First-principles data

## Fe$_{4}$Co$_{3}$Pt (Cmmm), +1% [010] uniaxial strain
EAM (force field) results
volume per atom: 11.5 A^3/atom

## TaInS$_{2}$ (P$\bar{6}$m2), +1% [1$\bar{1}$00] uniaxial strain
DFT (PBEsol) results
volume per atom: 20.3 A^3/atom

## MgAgZn$_{2}$ (Fm$\bar{3}$m), under 12 GPa
PET-MAD-S 1.6 (machine-learned potential) results
volume per atom: 14.1 A^3/atom

## AsAlNSb (P3m1)
r2SCAN meta-GGA results
volume per atom: 20.8 A^3/atom

## ZrMoO$_{5}$ (I4mm), under 5 GPa
PET-OMat-S (machine-learned potential) results
volume per atom: 18.8 A^3/atom

## Nb$_{3}$V$_{3}$As$_{2}$ (R32), -0.8% [11$\bar{2}$0] uniaxial strain
SevenNet-l3i5 (machine-learned potential) results
volume per atom: 15.4 A^3/atom

## LuScSi$_{2}$O$_{7}$ (C2), +1.2% (100) biaxial strain
r2SCAN meta-GGA results
volume per atom: 12.1 A^3/atom

## Mn$_{2}$FeCo (P4/mmm), -1% [001] uniaxial strain
MACE-MPA-0 (machine-learned potential) results
volume per atom: 11.7 A^3/atom